We ran HSE06 hybrid DFT on the (110) surface of MnGaB [Cmmm] (11.1 Å film) and found that its magnetic moment per atom is 0.9 Bohr magnetons per atom.
When the (001) surface of FePt2 [I41/amd] (17.2 Å film) is calculated with DFT-LDA, the magnetic moment per atom is 1.2 Bohr magnetons per atom.
We ran DFT-LDA on a (10-10) film of RuZn2Si (about 10 Å thick (on the ordered crystal's own axes), with Fe for the outermost Ru) and found that its magnetic moment per atom is 0.1 Bohr magnetons per atom.
We ran DFT (PBEsol) on a (001)-oriented Gd2SCl4 surface [No. 15] (3.4 Å film) and found that its magnetic moment per atom is 2.0 Bohr magnetons per atom.
We ran r²SCAN+rVV10 on MoRuIrO6 [No. 156] and found that its magnetic moment per atom is 0.2 Bohr magnetons per atom.
We ran HSE06 hybrid DFT on the (100) surface of CoPt4Ni4 [I4/mmm] (7.9 Å film) and found that its magnetic moment per atom is 0.9 Bohr magnetons per atom.
We ran HISS on a (11-20)-oriented film of IrCo2Ni (about 8 Å thick, with Ru for the outermost Co) (remark: doubtful: the run may have ended in a false, metastable or unconverged electronic or spin state) and found that its magnetic moment per atom is 1.4 Bohr magnetons per atom.
When Pd4Ni2Pt3 [No. 42] is calculated with r2SCAN meta-GGA, the magnetic moment per atom is 0.5 Bohr magnetons per atom.
We ran DFT-LDA on CuGeO3 [No. 12] (remark: not the ground state) and found that its magnetic moment per atom is 0.2 Bohr magnetons per atom.
We ran DFT-LDA on the (001) surface of RbFeS2 [C2/c] (9.5 Å film) and found that its magnetic moment per atom is 0.5 Bohr magnetons per atom.
We ran rev-vdW-DF2 on a sheet of tolbachite (CuCl2) [C2/m] (1 layer) and found that its magnetic moment per atom is 0.3 Bohr magnetons per atom.
When a (010)-oriented TiVO4 surface [No. 44] (3.8 Å film) is calculated with HSE06 hybrid DFT (remark: doubtful), the magnetic moment per atom is 0.2 Bohr magnetons per atom.